DFT results

| crystal | space group | system | theory | result |
|---|---|---|---|---|
| CuRu2Sc3 | P4/mmm | - | DFT-HSE06 | density of states within about 0.2 eV of the Fermi level 0.426 states/eV per atom |
| ordered Cd0.75Hg0.25Se | Pmn2_1 | (110) facet, 11.3 Å film | DFT-r2SCAN | surface energy 0.27 J/m² |
| Mg2Cd3HgS6 | Cm | neutral S vacancy (next to 2 Cd, 1 Hg and 1 Mg), 36-atom cell | DD-r²SCANH | calculated widest gap near the Fermi level 3.329 eV; calculated gap between filled and empty levels 3.329 eV |
| PbCa2Br6 | - | chlorine dopant on a bromine site (next to 1 Ca and 2 Pb) in a sheet, 1 in 18 | DFT-PBEsol | ionization potential 7.03 eV |